Q: What does r2SCAN on HSE06 geometries give for Pt_{Si}-B_{Si} in c-Si (charge 0, spin 1/2, about C3v symmetry, nucleus: Si with 4 Si at 2.36 to 2.37 Å, 5.77 Å from the atom with the most spin, mean of 3 alike) (remark: the isotropic part lacks core polarization)?
A: The A_iso(²⁹Si) is -6.60 MHz and the anisotropic part b of the silicon-29 hyperfine interaction (where A∥ = a + 2b) is -1.39 MHz.

Task: estimate the HSE06 hybrid DFT result for Tiᵢ in 4H-SiC (P6₃mc, No. 186) (4H polytype, charge 0, spin 1, about Cs symmetry, nucleus: Si with 4 C at 1.87 to 1.98 Å and 1 Ti at 2.40 Å, 2.4 Å from the atom with the most spin) (remark: the ground state is unsure; the isotropic part lacks core polarization).
Answer: A_iso(²⁹Si) 15.6 MHz and anisotropic part b of the silicon-29 hyperfine interaction (where A∥ = a + 2b) -1.00 MHz